Simulation summary

Crystal	Space group	System	Functional	Result
orthorhombic CdBaO2(001) slab	Pnma, #62	-	r2SCAN+rVV10	γ_surf 1.11 J/m^2
TaW5	Cmmm	-	r²SCAN	width of the photon-energy range with indefinite permittivity 0.00 eV; CIELAB chroma C*_ab 3; CIE 1976 lightness (L*) 79; a* (redness/greenness) 2; b* 2; minimum ħω_p over polarizations 6.35 eV
tetragonal Nb7SrO9	P4/mmm, #123	-	r²SCAN	magnetic moment 0.00 μ_B/atom
Er3Ni6Sn5	Immm	(001) surface, no spin	r²SCAN	γ_surf 1.09 J/m^2
tetragonal SnZnCuAgTe4	I-4, #82	-	r²SCAN	r2SCAN BTE mean free path Λ_50 at 50% thermal conductivity accumulation at 300 K 118.8 nm; proportion of heat-carrying phonon scattering due to four-phonon interactions in an r2SCAN BTE calculation at 300 K 19.0 %
orthorhombic IrMo5V6	Immm, #71	-	the Boltzmann equation for a metal (r2SCAN, scaled by Ziman's formula, with PBEsol's spin-orbit correction)	ρ_ph(77 K) from Ziman's formula (r2SCAN, with any SOC correction) 0.91 μΩ·cm
orthorhombic HgCu2SiSe4	Pmn2_1, #31	-	r²SCAN	largest eigenvalue of κ_lat (r2SCAN, phonon BTE, T = 300 K) 1.43 W m⁻¹ K⁻¹
hexagonal ZrTe (zirconium monotelluride)	P-6m2, #187	-	r²SCAN	E_f -1.03 eV atom⁻¹
cubic ScTe (scandium monotelluride)	Fm-3m, #225	-	r2SCAN+rVV10	E_f -1.28 eV atom⁻¹
inverse perovskite SnCa3O(210) slab	-	-	r²SCAN	γ_surf 1.09 J/m^2
monoclinic TeSeCl	C2/m, #12	-	r2SCAN+rVV10	average volume per atom 28.7 Å^3/atom
rhombohedral Ti3La4O12	R-3, #148	-	r2SCAN with independent particles and HSE06's gap, at long wavelengths	Δn(ω→0) in the IPA 0.119; index of refraction n(λ → ∞) at the independent-particle level 2.24